The B_C–O_i center in 4H-silicon carbide (4H polytype, charge 0, spin 1/2, on the hexagonal site of C, about Cs symmetry, nucleus: C with 4 Si at 1.88 to 1.91 Å, 2.92 Å from the atom with the most spin) was studied in r2SCAN on HSE06 geometries (remark: this charge is never the stable one; in a test radical the isotropic part was over 25% off the all-electron value), where its isotropic ¹³C hyperfine coupling constant equals 96.6 MHz and its dipolar part of the ¹³C hyperfine interaction, (A∥ − A_iso)/2 equals 9.96 MHz.